[PBEsol on rescaled r²SCAN geometries] aluminum (Fm-3m, cubic), cleavage fracture on a (111) plane decorated with Ca_Al substitutional defects, Ca areal density 3.63 nm⁻², i.e. 1 per 4 in-plane primitive cells, uncharged cell, interlayer spacing 2.30 Å at the cut (remark: the same calculation in r2SCAN missed its lab check): E_seg per Ca atom (bulk → relaxed cleavage surface, negative values weaken cohesion) = -0.92 eV, change in relaxed work of separation ΔW_sep/W_sep,0 relative to the pure crystal = -27.0 %